monoclinic In₂Al₂N₃As in Cm, -2.4% uniaxial strain along [010] by GGA-PBEsol -> volume 15.2 Å³/atom
tetragonal Mg₂ZrTiO₆ in P4/mmm by rigid-ion Morse (force field) -> volume 12.7 Å³/atom